DFT results

- C16H16O7 in Fdd2: r2SCAN+rVV10 c-axis hole effective mass 10 m₀, m*_h,a 10 m₀, hole mass along the b-axis 40 m₀
- NiRhPt in Cm: r²SCAN elastic constant C11 364 GPa, elastic constant C12 188 GPa, elastic constant C13 147 GPa, elastic constant C22 341 GPa, elastic constant C23 181 GPa, elastic constant C33 391 GPa
- Cr23C6-type Co23B6: r²SCAN B-site V_zz 0.41 ×10²¹ V/m², B-site field-gradient asymmetry parameter 0.00, magnitude of the B quadrupole coupling constant 0.404 MHz, highest NQR transition frequency for B 0.202 MHz
- Pd2Zn5 in C2/c: r²SCAN Pd-site V_zz -3.07 ×10²¹ V/m², Pd-site field-gradient asymmetry parameter 0.79, magnitude of the Pd quadrupole coupling constant 49.0 MHz, highest NQR transition frequency for Pd 13.4 MHz
- Nb5Ge3C in P63/mcm: r²SCAN per-atom electron population of the occupied Nb(4d) states 4.2, Nb 4d-band center vs. E_F (occupied states) -2.93 eV, per-atom electron population of the occupied Ge(4s) states 1.2, Ge 4s-band center vs. E_F (occupied states) -9.65 eV, per-atom electron population of the occupied Ge(4p) states 2.8, Ge 4p-band center vs. E_F (occupied states) -3.71 eV
- TiFeC in P-62m: r²SCAN maximum integrated spin magnetization within an atomic sphere 1.31 μB
- Ca2Ni4GaAs3 in P-4m2: r²SCAN average Bader volume of Ca 12.8 Å3, average Bader volume of Ni 14.2 Å3, average Bader volume of Ga 15.5 Å3, average Bader volume of As 20.5 Å3
- TiH2S in R3m: r²SCAN enthalpy of formation -0.77 eV atom⁻¹
- Mg6ZnSn in Amm2: r²SCAN ε′(633 nm) -34, imaginary part of the dielectric function at 633 nm 20
- BaB2O4 in Imma: r²SCAN electron density-of-states effective mass 1.5 m₀, N_C (300 K) 4.4e+19 cm⁻³, splitting between the lowest and second-lowest conduction bands 0.67 eV, hole effective mass m_h* 2.2 m₀, density-of-states mass m_d* for holes 3.2 m₀, valence band effective density of states N_v at room temperature 1.5e+20 cm⁻³
- Mg2Zr3TiC2 in P3m1: r²SCAN volume 18.2 A^3/atom
- AsTe3 in Cmmm: r2SCAN+rVV10 ε′(633 nm) -35, imaginary part of the dielectric function at 633 nm 5.5
- FeRuS2 in P-4m2: r2SCAN with spin–orbit coupling magneto-crystalline anisotropy energy density K_MCA -0.77 MJ/m³, E_MAE -0.34 meV per magnetic atom
- NaLiSnF6 in P-31c: r2SCAN shifted to the HSE06 gap long-wavelength index of refraction 1.40, electronic part of the relative permittivity (ε_el) 1.96, index of refraction n for 589 nm light 1.41, zero-frequency electronic birefringence Δn(0) 0.018, birefringence value (Δn) at λ = 589 nm 0.018, Abbe's number 91
- ordered Mg0.5Zn0.5Ni2O4 in C2/m: HSE06 max. abs. magnetic moment per Ni atom (within atomic spheres) 1.72 μB
- K2Cu2MnBr6 in C2/m: r2SCAN+U+rVV10 shifted to the HSE06 gap direct absorption edge (α = 1 μm⁻¹) 3.24 eV, calculated E_onset − E_g 0.21 eV, direct absorption edge (α = 10 μm⁻¹) 3.88 eV, coefficient of direct absorption for 589 nm light 0.00 per μm, photovoltaic efficiency limit of a 0.5 μm film from direct optical transitions 2.4 %